DFT results

At the DFT (PBEsol) level, MnPt2Pd8 (C2/m) (spins alternating (001) planes) shows a mass per unit volume of 13.48 g/cc and an average nearest-neighbor distance of 2.706 Å.
According to r²SCAN+SOC, Hf1 N5 Ti2 W2 (R3m, no. 160) has an electronic DOS in a window of about ±0.2 eV centered on the Fermi energy of 0.467 states/eV per atom.
At the vdW-DF3-opt1 level, Y2ScInN4 (Pmm2) (remark: doubtful: it includes the strain energy of another functional's geometry) shows a total energy with respect to the Pmmm-ordered phase of -17.40 meV atom⁻¹.
According to DFT (r2SCAN), In3Au2P5 (P4/mmm) has an electronic DOS in a window of about ±0.2 eV centered on the Fermi energy of 0.431 states/eV per atom.
At the DFT (r2SCAN) level, Co1 Pd2 Sn4 (C2/m, no. 12) shows an average volume per atom of 20.0 Å3/atom.
At the DFT (r2SCAN) level, ordered Mg0.8Hg0.2Se (R-3m, no. 166) shows a direction-averaged hole mass mh (harmonic mean) of 0.535 mₑ and a median optical transition energy of 5.437 eV.
According to DFT (PBEsol), Au3 Co2 Fe2 Pt5 (Cm, no. 8) has a magnetization M of 0.99 μB/atom.
At the DFT (r2SCAN) level, tetragonal SrRuO3 (I4/mcm, no. 140) shows a length of lattice vector a of 5.523 Å, a lattice parameter c of 7.992 Å, a mass per unit volume of 6.449 g/cc, an average nearest-neighbor distance of 2.102 Å, a shortest bond length from Sr to its first coordination sphere of 2.564 Å and a maximum distance from Sr to its first-shell neighbors of 3.045 Å. Measurements on SrRuO3 (orthorhombic, Pnma) find a density of 6.484 g/cm³.
At the hybrid DFT (HSE06) level, C2 Gd1 (C2/c, no. 15) shows a calculated band gap of 0.00 eV.
According to MACE-MPA-0 (machine-learned potential), Na1 O6 Pb1 Ti2 (C2/c, no. 15) (remark: without LO-TO splitting) has a top zone-centre optical mode of 828 1/cm.
According to DFT (r2SCAN), hexagonal Sb2Te (P-3m1, no. 164) has an electronic DOS in a window of about ±0.2 eV centered on the Fermi energy of 0.072 states/eV per atom.
At the PET-OMat-S (machine-learned potential) level, Ag4 Ge1 S6 Si1 (P1, no. 1) shows an average volume per atom of 22.3 Å3/atom.